First-principles data

ZnInGaO4 [R3m], Hf on Ga's site, ordered model, charge +1; r²SCAN + T-matrix (remark: not checked against measurements; the defect's scattering is probably a little low; a charged defect's resonance can depend on the cell's size; the real, disordered material conducts heat much less well); lowest resonant phonon-scattering frequency (sharp or broad, from the scattering phase shifts): 3.0 THz
cubic ZnTe [F4̄3m, No. 216], Sb-on-Zn substitution, net spin 0 μB at charge +1 and 1 μB at charge 0; HSE06 + one-dimensional multiphonon theory (remark: one vibration describes it poorly; from an extrapolated curve; such values missed their lab check badly, and real capture can be far faster); direct multiphonon capture cross-section at 300 K (electron capture at charge +1): 3e-13 cm²; direct multiphonon capture cross-section at 150 K (electron capture at charge +1): 6.6e-13 cm²; direct multiphonon capture cross-section at 450 K (electron capture at charge +1): 1.8e-13 cm²; direct multiphonon capture coefficient at 300 K (electron capture at charge +1): 1e-05 cm³/s; activation energy of the capture cross-section near 300 K (electron capture at charge +1): -0.03 eV
baddeleyite-type HfO₂, Y-Zr pair (Y_Hf–Zr_Hf), charge -1; DFT-r2SCAN (remark: such values missed their lab check); initial-state O 1s binding-energy shift from the perfect crystal (one atom 3.0 Å from the defect's centre, the higher in value of 2 sorts there): -0.22 eV; initial-state O 1s binding-energy shift from the perfect crystal (one atom 3.3 Å from the defect's centre): -0.43 eV; initial-state O 1s binding-energy shift from the perfect crystal (one atom 3.8 Å from the defect's centre, the lower in value of 2 sorts there): -0.39 eV; initial-state O 1s binding-energy shift from the perfect crystal (one atom 3.8 Å from the defect's centre, the higher in value of 2 sorts there): -0.17 eV; initial-state O 1s binding-energy shift from the perfect crystal (one atom 4.1 Å from the defect's centre): -0.17 eV; initial-state O 1s binding-energy shift from the perfect crystal (mean over 2 atoms 4.2 Å from the defect's centre): -0.31 eV
tetragonal ordered In₀.₅Al₀.₅P [P4̄m2, No. 115], Li-on-In substitution, with the pure elements as reservoirs; rev-vdW-DF2 with HSE06 band edges (remark: not checked against measurements); formation energy with Fermi level in mid gap: 0.39 eV; most stable charge with Fermi level in mid gap: -2 e